Crystal & Symmetry & Method & Result \\
\hline
Zn2Fe7O12 & Imm2 & r2SCAN+U & density ρ 5.21 g/cm^3; E$_{hull}$ (compound itself excluded from the hull) 6 meV/atom \\
BaPd3Si5 & Cm & r2SCAN & density ρ 5.90 g/cm^3; E$_{hull}$ (compound itself excluded from the hull) 161 meV/atom; E$_{coh}$ 4.57 eV/atom; DOS at the Fermi level 0.43 per eV per atom \\
Cr1 O6 Ru1 Sr2 & P4/mcc, tetragonal & r2SCAN+U & density ρ 5.98 g/cm^3; E$_{hull}$ (compound itself excluded from the hull) 26 meV/atom \\
Mn3Co & P4/mmm & r2SCAN & density ρ 7.19 g/cm^3; E$_{hull}$ (compound itself excluded from the hull) 73 meV/atom; E$_{coh}$ 3.70 eV/atom; DOS at the Fermi level 0.67 per eV per atom \\